DFT results

crystal	space group	system	functional	remark	substitution energy [eV]
Bi2O9Si3	P63/m, No. 176	Br substituting for O (BrO) (next to 2 Si), substitution level 1/18	r²SCAN	-	6.81
ordered ZnSnAs1.5Sb0.5	C2, No. 5	Cd substituting for Zn (CdZn), substitution level 1/8	N12	doubtful: it includes the strain energy of another functional's geometry	0.28